| Crystal | Space group | Functional | Computed minimum direct energy gap [eV] |
|---|---|---|---|
| InBN₂ | P6̄m2 | HSE06 | 0.479 |